Calculated properties

wurtzite gallium mononitride, Ge_Ga–Fe_Ga, charge 0, spin 2, about C1 symmetry, nucleus: Ga with 4 N at 1.94 to 1.95 Å, 3.22 Å from the atom with the most spin | HSE06 hybrid DFT (remark: the isotropic part lacks core polarization) | isotropic hyperfine parameter a(⁶⁹Ga) 6.33 MHz | axial hyperfine coupling constant b of ⁶⁹Ga (with A∥ = a + 2b) 0.56 MHz